Simulation summary

Cs2CoH7 (P-42m)
functional: PET-OMat, harmonic (on a structure that the potential relaxed and DFT didn't)
minimum optical mode frequency at Γ from a machine-learning force field (MLFF, imaginary modes negative): -425 cm^-1
MLIP highest zone-center phonon frequency without the non-analytical correction: 2118 cm^-1
lowest vibrational wavenumber among modes that double the unit cell (machine-learned force field, negative when imaginary): -425 cm^-1
most negative phonon frequency (MLIP, 0 if no imaginary modes): -425 cm^-1
maximum phonon frequency (machine-learning potential): 2119 cm^-1

Ba3SrTa2O9 (Cm)
functional: a learned potential, harmonic, on a structure that the potential relaxed and DFT didn't
minimum optical mode frequency at Γ from a machine-learning force field (MLFF, imaginary modes negative): -49 cm^-1
MLIP highest zone-center phonon frequency without the non-analytical correction: 847 cm^-1
lowest vibrational wavenumber among modes that double the unit cell (machine-learned force field, negative when imaginary): -88 cm^-1
most negative phonon frequency (MLIP, 0 if no imaginary modes): -88 cm^-1
maximum phonon frequency (machine-learning potential): 859 cm^-1

Cd$_3$GaSb$_3$ (P2$_1$/c)
functional: PET-MAD, harmonic, on a structure that the potential relaxed and DFT didn't
minimum optical mode frequency at Γ from a machine-learning force field (MLFF, imaginary modes negative): 24 cm^-1
MLIP highest zone-center phonon frequency without the non-analytical correction: 208 cm^-1
lowest vibrational wavenumber among modes that double the unit cell (machine-learned force field, negative when imaginary): 16 cm^-1
most negative phonon frequency (MLIP, 0 if no imaginary modes): 0 cm^-1
maximum phonon frequency (machine-learning potential): 208 cm^-1
first moment of the normalised phonon DOS from a machine-learned potential: 104 cm^-1

RbAgSe (P6$_3$/mmc), element: Rb
functional: a learned potential, harmonic, on a structure that the potential relaxed and DFT didn't
minimum optical mode frequency at Γ from a machine-learning force field (MLFF, imaginary modes negative): 48 cm^-1
MLIP highest zone-center phonon frequency without the non-analytical correction: 159 cm^-1
lowest vibrational wavenumber among modes that double the unit cell (machine-learned force field, negative when imaginary): 30 cm^-1
most negative phonon frequency (MLIP, 0 if no imaginary modes): 0 cm^-1
maximum phonon frequency (machine-learning potential): 197 cm^-1
first moment of the normalised phonon DOS from a machine-learned potential: 98 cm^-1

RbInSn2Te6 (P1), element: Rb
functional: a learned potential, harmonic, on a structure that the potential relaxed and DFT didn't
minimum optical mode frequency at Γ from a machine-learning force field (MLFF, imaginary modes negative): 35 cm^-1
MLIP highest zone-center phonon frequency without the non-analytical correction: 202 cm^-1
lowest vibrational wavenumber among modes that double the unit cell (machine-learned force field, negative when imaginary): 19 cm^-1
most negative phonon frequency (MLIP, 0 if no imaginary modes): 0 cm^-1
maximum phonon frequency (machine-learning potential): 208 cm^-1
first moment of the normalised phonon DOS from a machine-learned potential: 100 cm^-1

thallium indium disulfide (I4/mcm), element: Tl
functional: a learned potential, harmonic, on a structure that the potential relaxed and DFT didn't
minimum optical mode frequency at Γ from a machine-learning force field (MLFF, imaginary modes negative): 4 cm^-1
MLIP highest zone-center phonon frequency without the non-analytical correction: 345 cm^-1
lowest vibrational wavenumber among modes that double the unit cell (machine-learned force field, negative when imaginary): -4 cm^-1
maximum phonon frequency (machine-learning potential): 345 cm^-1

ThTc$_2$Ru$_2$B$_4$ (P4$_2$), element: Th
functional: PET-MAD, harmonic (on a structure that the potential relaxed and DFT didn't)
minimum optical mode frequency at Γ from a machine-learning force field (MLFF, imaginary modes negative): 44 cm^-1
MLIP highest zone-center phonon frequency without the non-analytical correction: 704 cm^-1
lowest vibrational wavenumber among modes that double the unit cell (machine-learned force field, negative when imaginary): 44 cm^-1
most negative phonon frequency (MLIP, 0 if no imaginary modes): 0 cm^-1
maximum phonon frequency (machine-learning potential): 715 cm^-1
first moment of the normalised phonon DOS from a machine-learned potential: 309 cm^-1

MnNiAs (P4/nmm), element: Ni
functional: PET-OMat, harmonic (on a structure that the potential relaxed and DFT didn't)
minimum optical mode frequency at Γ from a machine-learning force field (MLFF, imaginary modes negative): 93 cm^-1
MLIP highest zone-center phonon frequency without the non-analytical correction: 268 cm^-1
lowest vibrational wavenumber among modes that double the unit cell (machine-learned force field, negative when imaginary): 38 cm^-1
most negative phonon frequency (MLIP, 0 if no imaginary modes): 0 cm^-1
maximum phonon frequency (machine-learning potential): 289 cm^-1
first moment of the normalised phonon DOS from a machine-learned potential: 167 cm^-1